| Formula | System | Functional | Remark | Result |
|---|---|---|---|---|
| isolated system of one neutral rubidium atom and one neutral tungsten atom | lowest electronic state found, relative to the separated-atom limit | scalar-relativistic CCSD(T) | not checked against measurements | energy relative to the separated atoms at R = 0.6 Å 1682.3 eV; energy relative to the separated atoms at R = 0.7 Å 952.6 eV; energy relative to the separated atoms at R = 0.8 Å 574.3 eV; energy relative to the separated atoms at R = 0.9 Å 358.0 eV; energy relative to the separated atoms at R = 1 Å 227.5 eV |
| isolated system of one neutral zinc atom and one neutral tin atom | lowest electronic state found, relative to the separated-atom limit | scalar-relativistic ωB97M-V | not checked against measurements | energy relative to the separated atoms at R = 2.2 Å 0.202 eV; energy relative to the separated atoms at R = 2.4 Å -0.352 eV |
| isolated system of one neutral lithium atom and one neutral silicon atom | lowest electronic state found, relative to the separated-atom limit | scalar-relativistic r2SCAN | not checked against measurements | energy relative to the separated atoms at R = 0.6 Å 90.74 eV; energy relative to the separated atoms at R = 0.7 Å 54.92 eV; energy relative to the separated atoms at R = 0.8 Å 34.85 eV; energy relative to the separated atoms at R = 0.9 Å 23.21 eV; energy relative to the separated atoms at R = 1 Å 16.13 eV; energy relative to the separated atoms at R = 1.1 Å 11.55 eV |
| isolated system of one neutral zinc atom and one neutral yttrium atom | lowest electronic state found, relative to the separated-atom limit | scalar-relativistic LDA | not checked against measurements | energy relative to the separated atoms at R = 2 Å 1.990 eV; energy relative to the separated atoms at R = 2.2 Å 0.565 eV; energy relative to the separated atoms at R = 2.4 Å -0.062 eV; energy relative to the separated atoms at R = 2.6 Å -0.375 eV; energy relative to the separated atoms at R = 2.8 Å -0.534 eV |
| isolated system of one neutral cobalt atom and one neutral gold atom | lowest electronic state found, relative to the separated-atom limit | scalar-relativistic MP2 | not checked against measurements; less sure, as one determinant describes the pair poorly | energy relative to the separated atoms at R = 1.5 Å 15.88 eV; energy relative to the separated atoms at R = 1.6 Å 9.103 eV; energy relative to the separated atoms at R = 1.8 Å 1.906 eV; energy relative to the separated atoms at R = 2 Å -1.157 eV |
| isolated system of one neutral beryllium atom and one neutral scandium atom | lowest electronic state found, relative to the separated-atom limit | scalar-relativistic r2SCAN | not checked against measurements | energy relative to the separated atoms at R = 0.3 Å 864.5 eV; energy relative to the separated atoms at R = 0.35 Å 597.5 eV; energy relative to the separated atoms at R = 0.4 Å 427.6 eV; energy relative to the separated atoms at R = 0.45 Å 316.7 eV; energy relative to the separated atoms at R = 0.5 Å 242.1 eV; energy relative to the separated atoms at R = 0.6 Å 150.7 eV |
| an isolated pair of neutral Ag and Re atoms | lowest electronic state found, relative to the separate atoms | scalar-relativistic MP2 | not checked against measurements | energy relative to the separated atoms at R = 0.4 Å 7896.1 eV; energy relative to the separated atoms at R = 1 Å 257.3 eV |
| isolated system of one neutral osmium atom and one neutral lead atom | lowest electronic state found, relative to the separated-atom limit | scalar-relativistic ωB97M-V | not checked against measurements | energy relative to the separated atoms at R = 0.45 Å 8144.0 eV; energy relative to the separated atoms at R = 0.5 Å 5647.1 eV; energy relative to the separated atoms at R = 0.6 Å 2934.0 eV; energy relative to the separated atoms at R = 0.7 Å 1642.5 eV; energy relative to the separated atoms at R = 0.8 Å 960.4 eV; energy relative to the separated atoms at R = 0.9 Å 581.4 eV |
| isolated system of one neutral indium atom and one neutral xenon atom | lowest electronic state found, relative to the separated-atom limit | scalar-relativistic LDA | not checked against measurements | energy relative to the separated atoms at R = 2.4 Å 1.652 eV; energy relative to the separated atoms at R = 2.6 Å 0.667 eV; energy relative to the separated atoms at R = 2.8 Å 0.177 eV; energy relative to the separated atoms at R = 3 Å -0.050 eV; energy relative to the separated atoms at R = 3.25 Å -0.149 eV; energy relative to the separated atoms at R = 3.5 Å -0.158 eV |
| an isolated pair of neutral Ti and Cr atoms | lowest electronic state found, relative to the separate atoms | scalar-relativistic LDA | not checked against measurements | energy relative to the separated atoms at R = 1.8 Å -3.877 eV |
| isolated system of one neutral hydrogen atom and one neutral palladium atom | lowest electronic state found, relative to the separated-atom limit | scalar-relativistic LDA | not checked against measurements | energy relative to the separated atoms at R = 0.05 Å 8671.0 eV; energy relative to the separated atoms at R = 0.07 Å 5417.4 eV; energy relative to the separated atoms at R = 0.1 Å 3155.5 eV; energy relative to the separated atoms at R = 0.125 Å 2180.3 eV; energy relative to the separated atoms at R = 0.15 Å 1581.0 eV; energy relative to the separated atoms at R = 0.2 Å 927.6 eV |
| isolated system of one neutral selenium atom and one neutral hafnium atom | lowest electronic state found, relative to the separated-atom limit | scalar-relativistic LDA | not checked against measurements; lacks spin-orbit coupling, which matters here | energy relative to the separated atoms at R = 1.6 Å 8.206 eV; energy relative to the separated atoms at R = 1.8 Å -1.495 eV; energy relative to the separated atoms at R = 2 Å -5.488 eV; energy relative to the separated atoms at R = 2.2 Å -6.683 eV |
| an isolated pair of neutral B and Pt atoms | lowest electronic state found, relative to the separate atoms | scalar-relativistic PBE0 | not checked against measurements; lacks spin-orbit coupling, which matters here | energy relative to the separated atoms at R = 1.4 Å -1.732 eV; energy relative to the separated atoms at R = 1.5 Å -3.925 eV |
| isolated system of one neutral technetium atom and one neutral rhodium atom | lowest electronic state found, relative to the separated-atom limit | scalar-relativistic CCSD(T) | not checked against measurements | energy relative to the separated atoms at R = 1.1 Å 111.8 eV; energy relative to the separated atoms at R = 1.2 Å 66.34 eV; energy relative to the separated atoms at R = 1.3 Å 38.56 eV; energy relative to the separated atoms at R = 1.4 Å 21.33 eV; energy relative to the separated atoms at R = 1.5 Å 10.95 eV; energy relative to the separated atoms at R = 1.6 Å 4.841 eV |
| an isolated pair of neutral Be and Ca atoms | lowest electronic state found, relative to the separate atoms | scalar-relativistic r2SCAN | not checked against measurements | energy relative to the separated atoms at R = 0.07 Å 10272.5 eV; energy relative to the separated atoms at R = 0.1 Å 6094.1 eV; energy relative to the separated atoms at R = 0.125 Å 4300.9 eV; energy relative to the separated atoms at R = 0.15 Å 3198.0 eV; energy relative to the separated atoms at R = 0.2 Å 1946.9 eV; energy relative to the separated atoms at R = 0.25 Å 1266.1 eV |
| isolated system of one neutral calcium atom and one neutral scandium atom | lowest electronic state found, relative to the separated-atom limit | scalar-relativistic MP2 | not checked against measurements | energy relative to the separated atoms at R = 2.6 Å 0.976 eV; energy relative to the separated atoms at R = 2.8 Å 0.906 eV |
| isolated system of one neutral calcium atom and one neutral thallium atom | lowest electronic state found, relative to the separated-atom limit | scalar-relativistic PBE0 | not checked against measurements | energy relative to the separated atoms at R = 0.7 Å 735.5 eV; energy relative to the separated atoms at R = 0.8 Å 443.9 eV; energy relative to the separated atoms at R = 0.9 Å 279.4 eV |
| isolated neutral Cl–Cl atom pair | lowest electronic state found, relative to the separated-atom limit | scalar-relativistic ωB97M-V | not checked against measurements | energy relative to the separated atoms at R = 0.45 Å 939.9 eV; energy relative to the separated atoms at R = 0.5 Å 704.5 eV; energy relative to the separated atoms at R = 0.6 Å 427.3 eV; energy relative to the separated atoms at R = 0.7 Å 280.1 eV; energy relative to the separated atoms at R = 0.8 Å 189.0 eV; energy relative to the separated atoms at R = 0.9 Å 123.6 eV |
| isolated system of one neutral chromium atom and one neutral rhenium atom | lowest electronic state found, relative to the separated-atom limit | scalar-relativistic MP2 | not checked against measurements; lacks spin-orbit coupling, which matters here; far from CCSD(T), as second order isn't enough | energy relative to the separated atoms at R = 1.2 Å 34.78 eV; energy relative to the separated atoms at R = 1.3 Å 14.68 eV; energy relative to the separated atoms at R = 1.4 Å 2.183 eV; energy relative to the separated atoms at R = 1.5 Å -5.413 eV |
| isolated system of one neutral indium atom and one neutral barium atom | lowest electronic state found, relative to the separated-atom limit | scalar-relativistic LDA | not checked against measurements | energy relative to the separated atoms at R = 0.35 Å 9783.8 eV; energy relative to the separated atoms at R = 0.4 Å 6840.3 eV; energy relative to the separated atoms at R = 0.45 Å 4914.8 eV; energy relative to the separated atoms at R = 0.5 Å 3618.5 eV; energy relative to the separated atoms at R = 0.6 Å 2010.7 eV; energy relative to the separated atoms at R = 0.7 Å 1184.6 eV |
| isolated system of one neutral platinum atom and one neutral bismuth atom | lowest electronic state found, relative to the separated-atom limit | scalar-relativistic PBE0 | not checked against measurements; lacks spin-orbit coupling, which matters here | energy relative to the separated atoms at R = 2 Å 0.648 eV; energy relative to the separated atoms at R = 2.2 Å -2.073 eV; energy relative to the separated atoms at R = 2.4 Å -2.681 eV |
| isolated system of one neutral beryllium atom and one neutral lanthanum atom | lowest electronic state found, relative to the separated-atom limit | scalar-relativistic MP2 | not checked against measurements; less sure, as one determinant describes the pair poorly | energy relative to the separated atoms at R = 0.5 Å 509.5 eV; energy relative to the separated atoms at R = 1.8 Å 2.832 eV |
| isolated system of one neutral rubidium atom and one neutral osmium atom | lowest electronic state found, relative to the separated-atom limit | scalar-relativistic LDA | not checked against measurements; lacks spin-orbit coupling, which matters here | energy relative to the separated atoms at R = 1.1 Å 139.9 eV; energy relative to the separated atoms at R = 1.2 Å 88.16 eV; energy relative to the separated atoms at R = 1.3 Å 55.74 eV; energy relative to the separated atoms at R = 1.4 Å 35.10 eV; energy relative to the separated atoms at R = 1.5 Å 21.77 eV; energy relative to the separated atoms at R = 1.6 Å 12.89 eV |
| an isolated pair of neutral F and Al atoms | lowest electronic state found, relative to the separate atoms | scalar-relativistic r2SCAN | not checked against measurements | energy relative to the separated atoms at R = 1.4 Å -5.418 eV |